{"formula": "TaRhAu2", "sg": "P4/mmm", "xc": "r²SCAN", "electronic density of states near the Fermi level (within about 0.2 eV) [states/eV per atom]": 1.138, "mean magnitude of the group velocity on the Fermi surface [10⁵ m/s]": 2.733}
{"formula": "Hf3VSi2", "sg": "Cmmm", "xc": "r²SCAN", "remark": "doubtful: the average over energy may be far from the value at the Fermi level itself, and can even change the other way", "electronic density of states near the Fermi level (within about 0.4 eV) [states/eV per atom]": 0.634}